Relaxed structures from a DFT study of the aqueous cleavage of the Si-Ge bond of Si(GeH3)(SiH3)(OH)-GeH3 (a cluster model of SiGe) by HF; 3 further explicit waters

They can include metastable forms and fragments. Learned potentials proposed many of the starting structures.

The reactants' complex (1 F, 2 Ge, 17 H, 4 O and 2 Si atoms, singlet), relaxed in B3LYP-D4 in a continuum of water:
26
pbc="F F F"
O 1.252 -0.1 0.507
Si 0.089 1.094 0.692
Si -0.356 1.235 2.99
Ge 0.909 3.173 -0.179
Ge -1.919 0.515 -0.494
F 0.344 -2.28 -2.914
O 0.488 -2.648 1.139
O -0.913 -3.15 -1.063
O 2.065 -0.367 -2.013
H 1.599 -0.216 -0.425
H -0.811 -0.081 3.514
H 0.852 1.651 3.751
H -1.432 2.235 3.222
H -0.159 4.279 -0.046
H 2.181 3.636 0.566
H 1.262 3.024 -1.675
H -2.579 -0.759 0.08
H -1.622 0.261 -1.987
H -2.948 1.662 -0.4
H -0.205 -2.643 -2.116
H 0.798 -1.722 0.986
H -0.058 -2.604 1.939
H -1.753 -2.669 -0.979
H -0.418 -2.974 -0.208
H 1.885 0.466 -2.478
H 1.446 -1.02 -2.408

The products' complex (1 F, 2 Ge, 17 H, 4 O and 2 Si atoms, singlet), relaxed in B3LYP-D4 in a continuum of water:
26
pbc="F F F"
O 1.159 -0.39 0.853
Si 1.785 1.059 0.41
Si 0.854 2.706 1.808
Ge 1.646 1.429 -1.958
Ge -2.225 0.184 -1.292
F 3.393 1.023 0.755
O 0.975 -2.465 -0.736
O -1.21 -1.045 2.132
O -1.365 -3.224 0.443
H 0.759 -2.142 -1.625
H -0.594 2.859 1.515
H 1.534 4.006 1.572
H 1.024 2.322 3.235
H 2.757 2.401 -2.405
H 0.284 2.043 -2.331
H 1.814 0.101 -2.724
H -2.786 1.084 -2.409
H -3.351 -0.712 -0.747
H -1.098 -0.691 -1.86
H -0.371 -0.713 1.739
H -1.394 -2.484 1.099
H -1.876 -0.388 1.876
H 0.121 -2.825 -0.379
H 1.15 -1.171 0.213
H -1.676 1.064 -0.159
H -1.305 -4.032 0.975

An intermediate (1 F, 2 Ge, 17 H, 4 O and 2 Si atoms, singlet), relaxed in B3LYP-D4 in a continuum of water:
26
pbc="F F F"
O -0.054 0.742 -1.505
Si -0.175 -0.788 -0.732
Si -0.54 -2.741 -1.983
Ge 2.336 -0.963 -1.001
Ge -0.012 -1.068 1.654
F -1.974 -0.459 -0.588
O -2.624 1.678 0.859
O -0.496 2.623 1.826
O 1.172 2.602 -0.026
H -0.917 1.149 -1.685
H -1.927 -3.289 -1.961
H 0.37 -3.815 -1.492
H -0.192 -2.506 -3.414
H 3.131 0.241 -0.394
H 3.021 -2.201 -0.337
H 2.865 -1.017 -2.472
H 0.93 -0.018 2.298
H -1.344 -1.001 2.445
H 0.625 -2.446 1.968
H 0.247 2.613 1.06
H -2.444 0.856 0.339
H -3.247 1.418 1.556
H -0.184 2.033 2.537
H -1.379 2.206 1.441
H 0.788 1.924 -0.649
H 2.024 2.227 0.255

An intermediate (1 F, 2 Ge, 17 H, 4 O and 2 Si atoms, singlet), relaxed in B3LYP-D4 in a continuum of water:
26
pbc="F F F"
O 0.005 0.951 0.621
Si 1.322 0.483 1.499
Si 0.856 -1.431 2.795
Ge 3.192 0.319 0.015
Ge -2.835 -0.239 1.521
F 1.651 1.693 2.56
O -2.698 0.057 -2.183
O -0.423 1.212 -1.914
O 1.326 -0.092 -3.283
H -0.92 0.623 0.958
H -0.096 -1.13 3.894
H 0.298 -2.497 1.925
H 2.13 -1.919 3.389
H 4.51 0.254 0.811
H 3.064 -0.969 -0.823
H 3.239 1.528 -0.94
H -3.978 0.514 2.334
H -3.022 -1.653 2.224
H -3.766 -0.585 0.258
H -3.368 0.625 -2.598
H -3.055 -0.151 -1.293
H -1.338 0.76 -2.041
H -0.192 1.135 -0.926
H 0.279 0.693 -2.449
H 1.826 -0.691 -2.703
H 1.994 0.51 -3.65

An intermediate (1 F, 2 Ge, 17 H, 4 O and 2 Si atoms, singlet), relaxed in B3LYP-D4 in a continuum of water:
26
pbc="F F F"
O 0.845 -0.687 -0.211
Si -0.721 -0.006 0.308
Si -2.334 -1.385 1.329
Ge -1.022 2.372 0.134
Ge -1.666 -0.437 -1.987
F 0.114 0.186 1.874
O 3.089 -0.384 0.938
O 1.537 -1.573 -2.533
O 2.269 1.712 2.474
H 1.052 -1.024 -1.148
H -1.89 -2.805 1.212
H -2.571 -1.117 2.775
H -3.643 -1.281 0.626
H -1.024 3.116 1.492
H -2.335 2.735 -0.596
H 0.131 2.978 -0.705
H -3.131 0.087 -2.061
H -1.78 -1.927 -2.44
H -0.955 0.26 -3.19
H 1.732 -0.586 0.319
H 2.964 0.401 1.531
H 3.326 -1.119 1.526
H 1.26 -0.981 -3.252
H 1.112 -2.422 -2.736
H 1.379 1.328 2.32
H 2.262 2.559 2.002
